DFT results

According to r²SCAN, LaCoSi2 [R-3m, no. 166] has a shear modulus of 63.0 GPa, a Young's modulus of 161 GPa, a Poisson ratio of 0.28, a density of 5.88 g/cm³, a hydrostatic bulk modulus of 121 GPa and a universal anisotropy index of 1.5.
According to HSE06, Rb2CaMnCl6 [Fm-3m, no. 225] has a theoretical band gap of 5.71 eV.
According to r²SCAN, ZrNiRh2 [P4/mmm, no. 123] has a permittivity at 633 nm (ε1) of 16 and a permittivity at 633 nm (ε2) of 19.
According to r²SCAN, CuMgP4O12 [C2/c] has an elastic constant (C44) of 70.8 GPa, an elastic constant (C55) of 44.3 GPa, an elastic constant (C66) of 46.8 GPa, an elastic constant (C15) of -0.9 GPa, an elastic constant (C25) of 4.7 GPa and an elastic constant (C35) of 9.8 GPa.
At the HSE06 level, Na2DyHoS4 [P2/m, no. 10] (remark: 4f levels left out) shows a theoretical band gap of 3.21 eV.
At the r²SCAN level, WIr5 [Cmmm, no. 65] shows a volume of 14.4 Å³/atom.
According to HSE06, alpha-lithium aluminium hydride [P2_1/c, no. 14] has a theoretical band gap of 5.73 eV.
At the r²SCAN level, Tl2MnCr2Se6 [C2/m, no. 12] shows a magnetisation of 0.39 T and a spin polarisation at Fermi level of 76 %.
At the r²SCAN level, SrLaMgTaO6 [F-43m] shows a mean Bader charge (Sr) of 1.63 e, a mean Bader charge (La) of 2.19 e, a mean Bader charge (Mg) of 1.76 e, a mean Bader charge (Ta) of 2.98 e and a mean Bader charge (O) of -1.43 e.
According to r²SCAN, Ba2Pt4Ge3As [P-4m2] has a mean Bader charge (Ba) of 1.31 e, a mean Bader charge (Pt) of -0.87 e, a mean Bader charge (Ge) of 0.30 e and a mean Bader charge (As) of -0.06 e.
At the r²SCAN level, Sc3Cu8 [C2/m] shows a plasma frequency of 4.01 eV, a rms Fermi velocity of 4.38 ×10⁵ m/s, a resistivity times mean free path of 14.9 ×10⁻¹⁶ Ω m², a lowest plasma frequency of 2.86 eV, a highest plasma frequency of 4.67 eV and a resistivity times mean free path along best axis of 11.3 ×10⁻¹⁶ Ω m².
According to r²SCAN, strontium gallium tantalate (Sr2GaTaO6) [Fm-3m, no. 225] has a gap slope with pressure of 13.2 meV/GPa, a theoretical gap slope with log volume of -2.42 eV, a theoretical least direct gap slope with log volume of -2.42 eV and a hydrostatic bulk modulus of 183 GPa.